First-principles data

At the r2SCAN level, a substitutional tungsten impurity at the hafnium site (W_Hf) in HZO (HfZrO4) (Pc) (M_tot = 0 μ_B at q = +2, M_tot = 1 μ_B at q = +1) (remark: the host also self-traps holes; such values missed their lab check) shows an emission FWHM at 0 K for hole capture in charge state +1 of 0.50 eV.
At the PBEsol (partly with r2SCAN force constants) + T-matrix and Boltzmann transport level, a substitutional molybdenum impurity at the aluminum site (Mo_Al) in wurtzite aluminum nitride (defect charge +1, spin moment 2 μ_B, concentration 1·10²⁰ cm⁻³, neglecting scattering by free electrons and holes) (remark: the same calculation in r2SCAN missed its lab check on dopants that give free carriers; leaves out scattering by the defect's spin or reorientation) shows an average phonon-defect relaxation rate 1/τ at 2 THz, mass mismatch only of 1.2 ns⁻¹, an average phonon-defect relaxation rate 1/τ at 3 THz, mass mismatch only of 9.4 ns⁻¹, an average phonon-defect relaxation rate 1/τ at 4 THz, mass mismatch only of 69 ns⁻¹, an average phonon-defect relaxation rate 1/τ at 6 THz, mass mismatch only of 140 ns⁻¹, an average phonon-defect relaxation rate 1/τ at 8 THz, mass mismatch only of 64 ns⁻¹ and an average phonon-defect relaxation rate 1/τ at 12 THz, mass mismatch only of 60 ns⁻¹.
At the CCSD(T)//PBE0-D3(BJ) level, the gas-phase reaction Si2H6 + HF → SiH2(SiH3)F + H2 shows a ΔrH(298 K) of -103.6 kJ/mol.
According to r2SCAN+rVV10, NaCl-type GaN with 25% Ca and 25% Hf substitution on the cation sublattice (relaxed lattice parameters and positions (zero stress), one Ga24Ca12Hf12N48 SQS, no configurational averaging) has an average effective coordination number of Ga of 4.2, an average length of bonds to Ga of 2.046 angstrom, an average effective coordination number of Hf of 5.7, an average length of bonds to Hf of 2.197 angstrom, an average effective coordination number of Ca of 5.7 and an average length of bonds to Ca of 2.418 angstrom.
According to HSE06 on r2SCAN+rVV10 geometries, tetragonal (P42/nmc) HfO2 with Nb on 12.5% of the cation sites and N on 6.25% of the anion sites (stress-free, one quasi-random Hf28Nb4O60N4 cell) (remark: not checked against measurements) has a calculated energy band gap (counting any defect levels) of 4.41 eV.
At the r2SCAN level, the Ir vacancy on fcc Ir(331) (in a larger cell of 180 sites, ideal cut) (remark: this method missed its lab check on pure metals' adatoms) shows a migration barrier along [-110] of 1.77 eV and a hopping barrier across [-110] of 1.99 eV.
According to HSE06, tetragonal (P42/nmc) Hf0.5Zr0.5O2 co-doped with 12.5 at.% La and 12.5 at.% Ta (cation basis) (relaxed lattice parameters and positions (zero stress), one Hf12Zr12La4Ta4O64 SQS, no configurational averaging) (remark: not checked against measurements; the tetragonal cell is distorted, and is tetragonal only on average) has a calculated energy band gap (counting any defect levels) of 5.35 eV.
At the r2SCAN-D4//ωB97X-D3(BJ) level, gaseous SiH2FBr (name: bromofluorosilane) shows an IP_ad of 10.77 eV.
According to CCSD(T)//ωB97X-D3(BJ), gas-phase CF3CN fragmenting into CF3C and atomic nitrogen (parent molecule: trifluoroacetonitrile) (remark: not checked against measurements) has a bond dissociation energy D_0 of 9.12 eV.
According to scalar-relativistic r2SCAN, an isolated pair of neutral Kr and Ir atoms (lowest electronic state found) has a splitting between the two lowest-energy electron configurations found (R = 0.35 Å) of 0.12 eV, a splitting between the two lowest-energy electron configurations found (R = 0.4 Å) of 0.50 eV, a splitting between the two lowest-energy electron configurations found (R = 1 Å) of 0.05 eV, a splitting between the two lowest-energy electron configurations found (R = 1.5 Å) of 0.96 eV, a splitting between the two lowest-energy electron configurations found (R = 1.6 Å) of 0.43 eV and a splitting between the two lowest-energy electron configurations found (R = 1.8 Å) of 0.26 eV.
At the ωB97M-V/SMD//B3LYP-D4 with no outer waters level, aqueous [Ru(HO2)(OH)(H2O)4]²⁺ (octahedral, triplet, ligand bound by 1 O, protonated at O; ligand, in any protonation state: peroxide) shows a highest occupied molecular orbital (HOMO) energy of -10.333 eV, a LUMO level (possibly a diffuse orbital) of -2.096 eV, a continuum solvation energy of -974.3 kJ/mol and a magnitude of the dipole moment with the center of mass as origin of 7.85 D.
At the ωB97M-V/SMD//B3LYP-D4 level, the F⁻-assisted aqueous reaction Si(OH)3-NHSiH3 + H2O (Si–N cleavage, silicon nitride cluster model) (3 additional explicit water molecules, 1 M etchant, direct pathway without adduct formation) (remark: this method missed its lab check) shows an electronic complexation energy (reactant complex minus separated reactants) of -57.1 kJ/mol, an electronic energy of the transition state relative to the separated reactants (Si-O forms, Si-N breaks and H transfer) of 19.2 kJ/mol and a ΔE_el(separated reactants → product complex) of -84.1 kJ/mol.